DFT results

When WS2 in #194 (2H, uniaxial tensile stress along [0001]) is calculated with r2SCAN+rVV10, the gap between the layers (at 10% tensile strain) is 3.731 Å and the gap between the layers (at 12.5% tensile strain) is 3.888 Å.